Crystal & Symmetry & Method & Remark & Mixing energy relative to Na2Se and K2Se in the Fm-3m structure [meV per atom] \\
\hline
cubic ordered K0.25Na1.75Se & P-43m & hybrid DFT (HSE06) & doubtful: it includes the strain energy of another functional's geometry & 23.56 \\